We ran DFT (r2SCAN) on an In atom (with a share of the trapped electrons; neighbours O at 2.06, 2.14, 2.21 and 2.24 Å; nearest metal Zn at 2.73 Å; 5.04 Å from the defect) at interstitial H (charge -1; as a hydroxyl; nearest metals Zn at 2.3 Å, Zn at 2.4 Å, Zn at 2.7 Å, In at 2.7 Å and In at 3.0 Å) in amorphous In-Zn oxide (In:Zn = 2:1) (remark: a learned potential made the glass; it may ionize in a larger cell; metals trap two of the electrons, and in HSE06 such forms are almost never as stable as charge +1) and found that its sphere-projected s population difference for the same atom (defective minus defect-free) is 0.10.